Q: What does GFN1-xTB (tight binding) give for Mo1 S4 Ti1 in P-6m2, no. 187 (remark: doubtful: it relaxed to a cell whose proportions differ from the given one's by over 8%)?
A: The K_0 is 54 GPa.

Q: What does PBE give for BaSrNb2O6 in P4/mmm?
A: The K_0 is 172 GPa.

Task: estimate the PET-OMat-S (machine-learned potential) result for Pd2Ni2GeSi3 in Pm.
Answer: K_0 142 GPa

Task: estimate the PBE result for ordered Na0.5Li0.5TaO3 in R3, no. 146.
Answer: K_0 107 GPa

Q: What does PET-OMat-S (machine-learned potential) give for ordered Mg1.5Cd0.5NI in Cmm2, no. 35?
A: The K_0 is 49 GPa.

Task: estimate the SevenNet-0 (machine-learned potential) result for O5 S5 Ta4 in P-1, no. 2.
Answer: K_0 40 GPa

Task: estimate the PET-OMat-S (machine-learned potential) result for N6 Sc5 V1 in P-3m1, no. 164.
Answer: K_0 199 GPa

Task: estimate the PET-OMAD-S (machine-learned potential) result for cubic MoC in Fm-3m, no. 225 (P = 3 GPa).
Answer: K_0 344 GPa

Task: estimate the PBEsol result for Cu2O in Pn-3m (remark: doubtful).
Answer: K_0 130 GPa
When it is measured, the bulk modulus is 110 GPa (cuprite, low-temperature limit).

Q: What does MACE-MPA-0 (machine-learned potential) give for Ba2CaHf3O9 in P4/mmm?
A: The K_0 is 163 GPa.

Task: estimate the PET-OMAD-S+D3(BJ) (machine-learned potential) result for Al1 Ga2 N3 in P3m1, no. 156.
Answer: K_0 193 GPa

Q: What does PBE give for ordered Ga0.5Al0.5As0.5Sb0.5 in R3m, no. 160?
A: The K_0 is 55 GPa.